Simulation summary

Crystal & Space group & System & observed & Method & Remark & Result \\
\hline
Bi2Ge2S7 & C2/m & - & - & DFT (r2SCAN) & - & ρ 4.520 g/cm3; mean nearest-neighbor separation 2.307 Å; lattice parameter a 9.026 Å; unit cell dimension b 10.86 Å; c lattice constant 5.997 Å; lattice angle β of the conventional cell 100.1 degrees \\
ZrV2C & Cmcm & - & - & DFT (r2SCAN) & - & average volume per atom 12.9 Å³ per atom \\
Sn2SiGe2 & R3m & (0001) biaxial strain, ε = -1.2% & - & DFT (r2SCAN) & - & lattice parameter a 4.179 Å; c lattice constant 52.53 Å; ρ 5.151 g/cm3; mean nearest-neighbor separation 2.532 Å; d_min(Si–first shell) 2.399 Å; longest Si–neighbour distance in the first coordination sphere 2.578 Å \\
Sn2Pb3Si3 & Amm2 & - & - & DFT (r2SCAN) & - & lattice parameter a 4.377 Å; unit cell dimension b 8.954 Å; c lattice constant 12.76 Å; ρ 6.264 g/cm3; mean nearest-neighbor separation 2.682 Å; d_min(Pb–first shell) 2.655 Å \\
Cs2Rh2NiS4 & Cmme & -2.4% biaxial strain in the (001) plane & - & PET-OMAD-S (machine-learned potential) & - & average volume per atom 23.4 Å³ per atom \\
Ta2Ni5Pd5 & Pmmm & -1% [010] uniaxial strain & - & PET-OMat-S (machine-learned potential) & - & E_strain 0.667 meV atom⁻¹; applied uniaxial stress (σ > 0 for tension) -1.562 GPa \\
wurtzite MgSe & P63mc & -1.5% uniaxial strain along [1-100] & unstrained MgSe (zinc blende, F-43m): band gap 4.05 eV (300 K) & HSE06@PBE & - & calculated band-gap energy 3.61 eV \\
IrAg2Ni & I4/mmm & at the lattice parameters of IrCo2Ni & - & DFT (r2SCAN) & - & calculated band-gap energy 0.00 eV \\
Fe6O & P-31m & - & - & DFT (PBEsol) & - & frequency of the lowest Γ-point optical mode (negative values denote imaginary frequencies) 94.24 cm^-1 \\
CaTiPb2O6 & P4mm & (001) biaxial strain, ε = +0.75% & - & DFT (PBEsol) & - & electron effective mass 0.36 m_e \\
Sn3Si & Imm2 & P = 0.5 GPa & - & DFT (LDA) & - & average volume per atom 29.9 Å³ per atom \\
C5H6N2O4 & P-1 & P = 1.5 GPa & - & HSE06+D3 & - & lattice parameter a 3.491 Å; unit cell dimension b 9.639 Å; c lattice constant 9.907 Å; ρ 1.771 g/cm3; mean nearest-neighbor separation 1.104 Å; d_min(C–first shell) 1.073 Å \\
FeCo2S4 & C2/m & - & - & DFT (PBEsol) & - & E_form -0.56 eV atom⁻¹ \\
In5AlN4As2 & P3m1 & - & - & PET-OMAD-S (machine-learned potential) & - & elastic stiffness coefficient c44 16.09 GPa; ν_VRH 0.397; calculated Vickers hardness (empirical relation) 3.096 GPa; polycrystalline longitudinal sound velocity 4.405 km s⁻¹; polycrystalline shear wave velocity 1.823 km s⁻¹; elastic-constant Debye temperature T_D 233.9 K \\
Cs2SiF6 & Fm-3m & (111) biaxial strain, ε = +2% & - & sX-LDA & - & calculated band-gap energy 9.19 eV \\
In4PAsSb2 & Aem2 & P = 2 GPa & - & hybrid DFT (HSE06) & - & calculated band-gap energy 0.53 eV \\
Nb2CSe2 & R-3m & (0001) biaxial strain, ε = -2% & - & DFT (LDA) & - & calculated band-gap energy 0.00 eV \\
bcc P & - & - & - & vdW-DF3-opt2 & - & density of states N(E) averaged over approximately E_F ± 0.2 eV 0.482 states/eV per atom; mean Fermi velocity ⟨v_F⟩ 15.62 10⁵ m/s; relative energy vs. the R-3m polymorph 615.3 meV atom⁻¹ \\
TaWCu2Rh2 & Imm2 & - & - & DFT (r2SCAN) & - & E_form 0.04 eV atom⁻¹ \\
Al5Ga3N8 & C222 & -1.5% [100] uniaxial strain & - & hybrid DFT (HSE06) & - & lattice parameter a 5.713 Å; unit cell dimension b 8.280 Å; c lattice constant 5.792 Å; ρ 5.529 g/cm3; mean nearest-neighbor separation 2.022 Å; d_min(Ga–first shell) 2.030 Å \\
TiNbRu3Al3 & Pmm2 & - & - & WC & doubtful: it includes the strain energy of another functional's geometry & E_form -0.38 eV atom⁻¹ \\
CdSn3S3Te & R3m & - & - & DFT (r2SCAN) & - & E_form -0.39 eV atom⁻¹ \\
Dy2BiO2 & I4/mmm & - & - & hybrid DFT (HSE06) & - & maximum spin magnetic moment on a single atom 4.924 μB \\
CBr3F & Pnma & P = 1.5 GPa & - & HSE06+D3(BJ) & doubtful & electron effective mass 2.75 m_e \\